Computed values

Task: estimate the GGA-PBEsol result for Ga3Sb2 (space group R-3m).
Answer: ρ 6.722 g/cc, mean nearest-neighbour distance 2.757 Å, a-axis lattice constant 4.084 Å, c 23.23 Å and ⟨d⟩ from the Sb site to its 6 NNs 2.957 Å